crystal & symmetry & method & theoretical E$_{gap}$ [eV] \\
\hline
Hf$_3$GeO$_8$ & Pmmm, no. 47 & DD-r2SCANH & 4.3 \\